Calculated properties

| Formula | System | Functional | Remark | ΔBE(In 3d) relative to the In mean in the defect-free film [eV] |
|---|---|---|---|---|
| reduced-density amorphous InGaZnO4 (ρ = 4.75 g cm⁻³) | In atom (with a share of the trapped electrons; neighbours O at 2.15, 2.25, 2.50 and 2.52 Å; nearest metal Zn at 2.70 Å; 2.47 Å from the defect) at an O vacancy holding one H (charge -1; as H on metal; the missing O was bonded to 1 In, 1 Ga and 1 Zn; nearest metals Zn at 1.6 Å, Ga at 2.0 Å, In at 2.5 Å, Ga at 3.2 Å and Zn at 3.7 Å) | r2SCAN ΔSCF | not checked against measurements; a learned potential made the glass; metals trap two of the electrons, and in HSE06 such forms are almost never as stable as charge +1; without the cell's charged background, about 0.2 eV higher per unit of positive charge | -0.49 |